Simulation summary

1. 2H-moly disulfide in P63/mmc, K dopant on a Mo site: DD-RSH-CAM (remark: a charge may not be stable; a lower state may be missing; a further charge may be stable) lowest stable charge -3 e